First-principles data

crystal & space group & functional & remark & net spin moment [μ_B/atom] \\
\hline
MnGeTeO$_{6}$ & P2$_{1}$/c, monoclinic & r2SCAN+U+rVV10 & - & 0.0 \\
Rb2MgHfO4 & Pnnm & r2SCAN meta-GGA & - & 0.0 \\
Cu$_{2}$HfO$_{3}$ & P$\bar{6}$2m, hexagonal & r2SCAN meta-GGA & - & 0.0 \\
Pd$_{2}$HfTaSe$_{6}$ & C2/m, monoclinic & r2SCAN+rVV10 & - & 0.0 \\
Rb3LiMn2ScF11 & P4/nmm & r2SCAN+U & - & 0.0 \\
SrCuIn5 & I4/mmm & r2SCAN meta-GGA & - & 0.0 \\
MnAuNbS$_{4}$ & P2/m, monoclinic & r2SCAN+rVV10 & - & 0.7 \\
Cd$_{4}$MnTeSe$_{4}$ & I$\bar{4}$, tetragonal & r2SCAN+rVV10 & the magnetic order is undecided & 0.5 \\
CoPd$_{3}$Zn$_{4}$ & I4/mmm, tetragonal & r2SCAN meta-GGA & - & 0.0 \\
Cr2InAs3 & P21212 & r2SCAN+rVV10 & the magnetic order is undecided & 0.5 \\
BiCuVO$_{6}$ & P2$_{1}$/m, monoclinic & r2SCAN+rVV10 & - & 0.0 \\
BeAl$_{2}$TiO$_{6}$ & Pnma, orthorhombic & r2SCAN+U & - & 0.0 \\
Zn$_{2}$Sb$_{2}$S$_{5}$ & C2/c, monoclinic & r2SCAN+rVV10 & - & 0.0 \\
CaNiScO$_{4}$ & P2$_{1}$/c, monoclinic & HSE06 hybrid DFT & - & 0.0 \\
SrGa$_{2}$BiAs & P2/m, monoclinic & r2SCAN+rVV10 & - & 0.0 \\
MoO(PO$_{4}$) & P4/n, tetragonal & r2SCAN+U & the magnetic order is undecided & 0.1 \\